## SiHN(C(CH3)(NCH3))(CH3)* → SiN(C(CH3)(NCH3))(CH3)* + H* on the Co/Si-terminated CoSi(100) surface
harmonic transition-state theory on RPBE//rev-vdW-DF2 results
log10 of the forward rate constant in s⁻¹ (200 °C): 9.3
log10 of the forward rate constant in s⁻¹ (300 °C): 10.0
log10 of the forward rate constant in s⁻¹ (400 °C): 10.5
log10 of the backward rate constant in s⁻¹ (300 °C, per site at unit coverages): 13.1

## CCHCHCHCHC_ad → 2 CHCHC_ad on Ir(111)
harmonic transition-state theory on r2SCAN+rVV10//rev-vdW-DF2 results
remark: the same calculation in rev-vdW-DF2 missed its lab check on barriers
log10 of the forward rate constant in s⁻¹ (200 °C): -3.6
log10 of the forward rate constant in s⁻¹ (300 °C): -0.6
log10 of the forward rate constant in s⁻¹ (400 °C): 1.6
log10 of the backward rate constant in s⁻¹ (300 °C, per site at unit coverages): 2.2

## CH3C(CH2)N_ads → CH2C(CH2)N_ads + H_ads on silicon-terminated TaSi2(10-12)
harmonic transition-state theory on optB88-vdW//rev-vdW-DF2 results
remark: the same calculation in rev-vdW-DF2 missed its lab check on barriers; the surface itself rearranges
log10 of the forward rate constant in s⁻¹ (200 °C): 0.0
log10 of the forward rate constant in s⁻¹ (300 °C): 2.2
log10 of the forward rate constant in s⁻¹ (400 °C): 3.7
log10 of the backward rate constant in s⁻¹ (300 °C, per site at unit coverages): 4.7

## the reaction SiF3CH3* → SiF2CH3* + F* on Ru/Si-terminated CsCl-type RuSi(110)
harmonic transition-state theory on r2SCAN+rVV10//rev-vdW-DF2 results
remark: the same calculation in rev-vdW-DF2 missed its lab check on barriers
log10 of the forward rate constant in s⁻¹ (200 °C): -0.3
log10 of the forward rate constant in s⁻¹ (300 °C): 1.8
log10 of the forward rate constant in s⁻¹ (400 °C): 3.3
log10 of the backward rate constant in s⁻¹ (300 °C, per site at unit coverages): 2.8
log10 of the reaction probability per collision from the gas (300 °C): -10.8

## bond cleavage in P2* to give 2 P* at the PtSi(011) surface terminated by Si atoms (Miller indices for b < a < c)
harmonic transition-state theory on RPBE//rev-vdW-DF2 results
log10 of the forward rate constant in s⁻¹ (200 °C): 4.7
log10 of the forward rate constant in s⁻¹ (300 °C): 6.2
log10 of the forward rate constant in s⁻¹ (400 °C): 7.2
log10 of the backward rate constant in s⁻¹ (300 °C, per site at unit coverages): 13.0

## elementary step *NO → *N + *O on Mo(111)
harmonic transition-state theory on optB88-vdW//rev-vdW-DF2 results
remark: the same calculation in rev-vdW-DF2 missed its lab check on barriers
log10 of the forward rate constant in s⁻¹ (200 °C): 12.2
log10 of the forward rate constant in s⁻¹ (300 °C): 12.4
log10 of the forward rate constant in s⁻¹ (400 °C): 12.5
log10 of the backward rate constant in s⁻¹ (300 °C, per site at unit coverages): -11.9

## H loss from CH2NH* to give CH2N* and H* on Si-terminated C49-TiSi2(021) (a axis shortest, b axis longest)
harmonic transition-state theory on RPBE//rev-vdW-DF2 results
remark: the surface itself rearranges
log10 of the forward rate constant in s⁻¹ (200 °C): 4.1
log10 of the forward rate constant in s⁻¹ (300 °C): 5.7
log10 of the forward rate constant in s⁻¹ (400 °C): 6.9

## reaction Al(Me-amd)I* → Al(Me-amd)* + I* on Al-terminated θ-CuAl2(001), Me-amd: N,N'-dimethylacetamidinate
harmonic transition-state theory on optB88-vdW//rev-vdW-DF2 results
remark: the same calculation in rev-vdW-DF2 missed its lab check on barriers
log10 of the forward rate constant in s⁻¹ (200 °C): 7.5
log10 of the forward rate constant in s⁻¹ (300 °C): 8.5
log10 of the forward rate constant in s⁻¹ (400 °C): 9.2
log10 of the backward rate constant in s⁻¹ (300 °C, per site at unit coverages): 10.9

## splitting of chemisorbed W(OH)Cl4 into adsorbed WOCl4 and a hydrogen adatom on Si-terminated WSi2(112) with the tetragonal structure
harmonic transition-state theory on optB88-vdW//rev-vdW-DF2 results
remark: the same calculation in rev-vdW-DF2 missed its lab check on barriers; the surface itself rearranges; only an estimate, as no saddle converged
log10 of the forward rate constant in s⁻¹ (200 °C): 4.8
log10 of the forward rate constant in s⁻¹ (300 °C): 6.2
log10 of the forward rate constant in s⁻¹ (400 °C): 7.3

## CH3CH2NHCH3(a) → CH3NHCH2CH2(a) + H(a) on NiSi(111)-Ni/Si
harmonic transition-state theory on rev-vdW-DF2 results
remark: this method missed its lab check on barriers
log10 of the forward rate constant in s⁻¹ (200 °C): -1.4
log10 of the forward rate constant in s⁻¹ (300 °C): 1.0
log10 of the forward rate constant in s⁻¹ (400 °C): 2.6
log10 of the backward rate constant in s⁻¹ (300 °C, per site at unit coverages): -2.7
log10 of the reaction probability per collision from the gas (300 °C): -3.3

## reaction Ti(N(CH3)2)2Cl* + AlH(CH3)2Cl* → Ti(N(CH3)2)2(CH3)Cl* + AlH(CH3)Cl* on Al-terminated γ-TiAl(110)
harmonic transition-state theory on r2SCAN+rVV10//rev-vdW-DF2 results
remark: the same calculation in rev-vdW-DF2 missed its lab check on barriers; a bond is so stretched that an adsorbate may be little more than its pieces; a lower path, on which other bonds change too, may exist; the barrier may be far too high, as the path may not begin at the reactant's lowest pose; the slab's lower magnetic state isn't used
log10 of the forward rate constant in s⁻¹ (200 °C, per site at unit coverages): -6.2
log10 of the forward rate constant in s⁻¹ (300 °C, per site at unit coverages): -3.0
log10 of the forward rate constant in s⁻¹ (400 °C, per site at unit coverages): -0.7

## loss of one O atom from adsorbed RuO(CH2CHCHCH2) to the Ru(10-15) surface, leaving Ru(CH2CHCHCH2)* and O*
harmonic transition-state theory on optB88-vdW//rev-vdW-DF2 results
remark: the same calculation in rev-vdW-DF2 missed its lab check on barriers; a bond is so stretched that an adsorbate may be little more than its pieces
log10 of the forward rate constant in s⁻¹ (200 °C): 10.1
log10 of the forward rate constant in s⁻¹ (300 °C): 10.5
log10 of the forward rate constant in s⁻¹ (400 °C): 10.8

## the reaction AlCl3F* → AlCl2F* + Cl* on Al-terminated RuAl(100)
harmonic transition-state theory on rev-vdW-DF2 results
remark: this method missed its lab check on barriers
log10 of the forward rate constant in s⁻¹ (200 °C): 10.7
log10 of the forward rate constant in s⁻¹ (300 °C): 11.1
log10 of the forward rate constant in s⁻¹ (400 °C): 11.4
log10 of the backward rate constant in s⁻¹ (300 °C, per site at unit coverages): 10.4

## surface reaction CH3N(C)CH2C_ads → CH3NC_ads + CH2C_ads at the Al/Co-terminated (110) surface of CoAl
harmonic transition-state theory on r2SCAN+rVV10//rev-vdW-DF2 results
remark: the same calculation in rev-vdW-DF2 missed its lab check on barriers; the energy of spin polarization is rev-vdW-DF2's; the slab's lower magnetic state isn't used
log10 of the forward rate constant in s⁻¹ (200 °C): 2.8
log10 of the forward rate constant in s⁻¹ (300 °C): 4.9
log10 of the forward rate constant in s⁻¹ (400 °C): 6.3
log10 of the backward rate constant in s⁻¹ (300 °C, per site at unit coverages): 0.1

## reaction Rh(C2H4)2(acac)* + H* → Rh(C2H4)2* + Hacac* on Rh(111), Hacac: acetylacetone (enol), acac: acetylacetonate
harmonic transition-state theory on rev-vdW-DF2 results
remark: this method missed its lab check on barriers; only an estimate, as no saddle converged
log10 of the forward rate constant in s⁻¹ (200 °C, per site at unit coverages): 5.4
log10 of the forward rate constant in s⁻¹ (300 °C, per site at unit coverages): 7.1
log10 of the forward rate constant in s⁻¹ (400 °C, per site at unit coverages): 8.3
log10 of the backward rate constant in s⁻¹ (300 °C, per site at unit coverages): 7.4

## Hf–CH3NCH2 bond cleavage in adsorbed Hf(CH3NCH2), giving Hf* + CH3NCH2*, on Hf/N-terminated HfN(100)
harmonic transition-state theory on RPBE//rev-vdW-DF2 results
remark: the program warned about an electronic state
log10 of the forward rate constant in s⁻¹ (200 °C): -3.3
log10 of the forward rate constant in s⁻¹ (300 °C): -0.5
log10 of the forward rate constant in s⁻¹ (400 °C): 1.6
log10 of the backward rate constant in s⁻¹ (300 °C, per site at unit coverages): 6.9

## the reaction cyclo[CH2CH2CH2CH2CH]* → cyclo[CH2CH2CH2CHCH]* + H* on Si-terminated CoSi2(111)
harmonic transition-state theory on optB88-vdW//rev-vdW-DF2 results
remark: the same calculation in rev-vdW-DF2 missed its lab check on barriers
log10 of the forward rate constant in s⁻¹ (200 °C): 2.3
log10 of the forward rate constant in s⁻¹ (300 °C): 4.2
log10 of the forward rate constant in s⁻¹ (400 °C): 5.5
log10 of the backward rate constant in s⁻¹ (300 °C, per site at unit coverages): 8.3

## elementary step CHNH2* → CHNH* + H* on the Si-terminated (210) surface of HfSi (cell with b < c < a)
harmonic transition-state theory on optB88-vdW//rev-vdW-DF2 results
remark: the same calculation in rev-vdW-DF2 missed its lab check on barriers
log10 of the forward rate constant in s⁻¹ (200 °C): 0.1
log10 of the forward rate constant in s⁻¹ (300 °C): 2.4
log10 of the forward rate constant in s⁻¹ (400 °C): 4.0
log10 of the backward rate constant in s⁻¹ (300 °C, per site at unit coverages): 3.0

## AlH(CH3)2* + RhCl(CO)2* → AlH(CH3)2Cl* + Rh(CO)2* step on the (110) surface of RhAl with mixed Al/Rh termination
harmonic transition-state theory on RPBE//rev-vdW-DF2 results
remark: a bond is so stretched that an adsorbate may be little more than its pieces; the barrier may be far too high, as the path may not begin at the reactant's lowest pose
log10 of the forward rate constant in s⁻¹ (200 °C, per site at unit coverages): 9.2
log10 of the forward rate constant in s⁻¹ (300 °C, per site at unit coverages): 9.9
log10 of the forward rate constant in s⁻¹ (400 °C, per site at unit coverages): 10.4
log10 of the backward rate constant in s⁻¹ (300 °C, per site at unit coverages): 4.4

## bond cleavage in MoO(NH2)Cl2* yielding MoO(NH)Cl2* and H* on the Mo/N-terminated (001) facet of β-phase Mo2N
harmonic transition-state theory on optB88-vdW//rev-vdW-DF2 results
remark: the same calculation in rev-vdW-DF2 missed its lab check on barriers
log10 of the forward rate constant in s⁻¹ (200 °C): 0.0
log10 of the forward rate constant in s⁻¹ (300 °C): 2.4
log10 of the forward rate constant in s⁻¹ (400 °C): 4.0
log10 of the backward rate constant in s⁻¹ (300 °C, per site at unit coverages): 2.0

## Al(CH3)I2(a) → Al(CH3)I(a) + I(a) on Al3Sc(111)-Al/Sc
harmonic transition-state theory on RPBE//rev-vdW-DF2 results
log10 of the forward rate constant in s⁻¹ (200 °C): 12.1
log10 of the forward rate constant in s⁻¹ (300 °C): 12.2
log10 of the forward rate constant in s⁻¹ (400 °C): 12.2
log10 of the backward rate constant in s⁻¹ (300 °C, per site at unit coverages): 10.2
log10 of the reaction probability per collision from the gas (300 °C): 0.0

## reaction SiH4* + F* → SiH3* + HF* on Si-terminated tetragonal MoSi2(112)
harmonic transition-state theory on optB88-vdW//rev-vdW-DF2 results
remark: the same calculation in rev-vdW-DF2 missed its lab check on barriers
log10 of the forward rate constant in s⁻¹ (200 °C, per site at unit coverages): -9.5
log10 of the forward rate constant in s⁻¹ (300 °C, per site at unit coverages): -5.9
log10 of the forward rate constant in s⁻¹ (400 °C, per site at unit coverages): -3.3
log10 of the backward rate constant in s⁻¹ (300 °C, per site at unit coverages): 2.9

## the reaction Ta(N(CH3)2)* → Ta* + N(CH3)2* on Al-terminated Al3Ta(110)
harmonic transition-state theory on optB88-vdW//rev-vdW-DF2 results
remark: the same calculation in rev-vdW-DF2 missed its lab check on barriers; no saddle was found on the path
log10 of the forward rate constant in s⁻¹ (200 °C): 6.4
log10 of the forward rate constant in s⁻¹ (300 °C): 7.4
log10 of the forward rate constant in s⁻¹ (400 °C): 8.2
log10 of the backward rate constant in s⁻¹ (300 °C, per site at unit coverages): 11.8

## the reaction Mo(CO)* → Mo* + CO* on Si-terminated Mo3Si(110)
harmonic transition-state theory on RPBE//rev-vdW-DF2 results
remark: an earlier saddle may be higher
log10 of the forward rate constant in s⁻¹ (200 °C): 6.0
log10 of the forward rate constant in s⁻¹ (300 °C): 7.0
log10 of the forward rate constant in s⁻¹ (400 °C): 7.7
log10 of the backward rate constant in s⁻¹ (300 °C, per site at unit coverages): 8.8

## loss of one H atom from adsorbed CH3NC(CH3)NC to the Ni(111) surface, leaving CH2NC(CH3)NC* and H*
harmonic transition-state theory on optB88-vdW//rev-vdW-DF2 results
remark: the same calculation in rev-vdW-DF2 missed its lab check on barriers
log10 of the forward rate constant in s⁻¹ (200 °C): 4.6
log10 of the forward rate constant in s⁻¹ (300 °C): 6.0
log10 of the forward rate constant in s⁻¹ (400 °C): 6.9
log10 of the backward rate constant in s⁻¹ (300 °C, per site at unit coverages): 6.5

## NH3(a) → NH2(a) + H(a) on TiN(100)-N/Ti
harmonic transition-state theory on rev-vdW-DF2 results
remark: this method missed its lab check on barriers
log10 of the forward rate constant in s⁻¹ (200 °C): 2.4
log10 of the forward rate constant in s⁻¹ (300 °C): 4.1
log10 of the forward rate constant in s⁻¹ (400 °C): 5.2
log10 of the backward rate constant in s⁻¹ (300 °C, per site at unit coverages): 9.4
log10 of the reaction probability per collision from the gas (300 °C): -4.4

## the reaction CH3CH2I* → CH3CHI* + H* on Cu(111)
harmonic transition-state theory on optB88-vdW//rev-vdW-DF2 results
remark: the same calculation in rev-vdW-DF2 missed its lab check on barriers
log10 of the forward rate constant in s⁻¹ (200 °C): -2.7
log10 of the forward rate constant in s⁻¹ (300 °C): 0.0
log10 of the forward rate constant in s⁻¹ (400 °C): 1.8
log10 of the backward rate constant in s⁻¹ (300 °C, per site at unit coverages): 5.9
log10 of the reaction probability per collision from the gas (300 °C): -10.1

## dissociation of adsorbed Ta(CH3O)(NH) to adsorbed Ta(NH) and CH3O on N-terminated ε-TaN(10-11)
harmonic transition-state theory on optB88-vdW//rev-vdW-DF2 results
remark: the same calculation in rev-vdW-DF2 missed its lab check on barriers
log10 of the forward rate constant in s⁻¹ (200 °C): 2.6
log10 of the forward rate constant in s⁻¹ (300 °C): 4.3
log10 of the forward rate constant in s⁻¹ (400 °C): 5.4
log10 of the backward rate constant in s⁻¹ (300 °C, per site at unit coverages): 6.8

## surface step NH2* + O* ⟶ NH* + OH* on NbSi2(10-12) terminated by Si
harmonic transition-state theory on optB88-vdW//rev-vdW-DF2 results
remark: the same calculation in rev-vdW-DF2 missed its lab check on barriers; the surface itself rearranges; the barrier may be too low, as DFT didn't follow the whole path
log10 of the forward rate constant in s⁻¹ (200 °C, per site at unit coverages): 0.3
log10 of the forward rate constant in s⁻¹ (300 °C, per site at unit coverages): 2.4
log10 of the forward rate constant in s⁻¹ (400 °C, per site at unit coverages): 4.0
log10 of the backward rate constant in s⁻¹ (300 °C, per site at unit coverages): 6.3

## Al(CH2CHCH2)Cl2* → AlCl2* + CH2CHCH2* on Al/Ni-terminated NiAl(110)
harmonic transition-state theory on optB88-vdW//rev-vdW-DF2 results
remark: the same calculation in rev-vdW-DF2 missed its lab check on barriers
log10 of the forward rate constant in s⁻¹ (200 °C): 7.8
log10 of the forward rate constant in s⁻¹ (300 °C): 8.6
log10 of the forward rate constant in s⁻¹ (400 °C): 9.1
log10 of the backward rate constant in s⁻¹ (300 °C, per site at unit coverages): 10.5
log10 of the reaction probability per collision from the gas (300 °C): 0.0

## dissociation of adsorbed cyclo[CCHCH2CH2CHCH] into cyclo[CCHCH2CHCHCH]* and H* on Co(0001)
harmonic transition-state theory on rev-vdW-DF2 results
remark: this method missed its lab check on barriers
log10 of the forward rate constant in s⁻¹ (200 °C): 11.3
log10 of the forward rate constant in s⁻¹ (300 °C): 11.5
log10 of the forward rate constant in s⁻¹ (400 °C): 11.7
log10 of the backward rate constant in s⁻¹ (300 °C, per site at unit coverages): 8.1

## scission of N(CH3)2* into CH3NCH2* and H* on Si-terminated MnP-type RhSi(011) (cell axes ordered b < a < c)
harmonic transition-state theory on rev-vdW-DF2 results
remark: this method missed its lab check on barriers
log10 of the forward rate constant in s⁻¹ (200 °C): 4.8
log10 of the forward rate constant in s⁻¹ (300 °C): 6.1
log10 of the forward rate constant in s⁻¹ (400 °C): 7.0
log10 of the backward rate constant in s⁻¹ (300 °C, per site at unit coverages): 10.3